* vapor-phase elimination of atomic O from NCO to give CN, parent molecule: the neutral radical of the isocyanato ligand: ωB97M-V//ωB97X-D3(BJ) (remark: not checked against measurements; unsure, as CCSD(T) disagrees) bond dissociation energy D_0 6.16 eV
* vapor-phase elimination of atomic I from InBr2I to give InBr2: r²SCAN-D4//ωB97X-D3(BJ) (remark: not checked against measurements) bond dissociation energy D_0 2.53 eV